Calculated properties

Within DFT (r2SCAN), orthorhombic BeGeN2 in No. 33 is found to have a bulk modulus B of 208 GPa, a shear modulus of 157 GPa and a Young modulus of 377 GPa.
Within DD-r²SCANH with spin-orbit coupling, trigonal LuCuSe2 in No. 156 is found to have a smallest vertical gap relative to the band gap E_g, both from DD-r2SCANH of 0.38 eV.